First-principles data

monoclinic O₅Pb₃Ti (P2₁), aluminum-for-lead substitution (Al_Pb) (site 2 of 3), 1 out of 12 / hybrid DFT (HSE06) / calculated largest energy gap near the Fermi level: 1.614 eV / calculated energy separation between the highest filled and lowest empty states: 1.138 eV / net spin magnetic moment per cell: 1 Bohr magnetons
TaPd2Cu (P4/mmm), (110) surface, 10.0 Å film / r2SCAN+SOC / work function Φ: 4.48 eV